DFT results

Task: estimate the HSE06@PBE result for Y2NF2Br (P-6m2, hexagonal).
Answer: computed band gap 4.08 eV